Calculated properties

HSE06 hybrid DFT run on Hg2Si3S8 in P-4, #81 finished: computed minimum direct band gap = 3.07 eV, computed electronic band gap E_g with SOC included = 3.07 eV
HSEsol run on AgNiCoO4 in Pmn21, #31 finished: computed minimum direct band gap = 2.20 eV, crystal density = 6.02 g/cm3, energy relative to the most stable decomposition products = 92 meV atom⁻¹
HSE06 hybrid DFT run on Ba3Ta6Si4O26 in P-62m, #189 finished: computed minimum direct band gap = 4.65 eV
HSE06 hybrid DFT run on La2O3 (lanthanum oxide) in R-3c, #167 finished: computed minimum direct band gap = 5.52 eV, computed electronic band gap E_g with SOC included = 5.20 eV, crystal density = 6.16 g/cm3, energy relative to the most stable decomposition products = 57 meV atom⁻¹; vs experiment: La2O3 (C-form, Ia-3): optical gap 5.6 eV (film, onset of strong absorption, UV absorption edge); La2O3 (P-3m1): band gap 6.0 eV (approximate); La2O3 (hexagonal, P-3m1): density 6.51 g/cm³ (X-ray)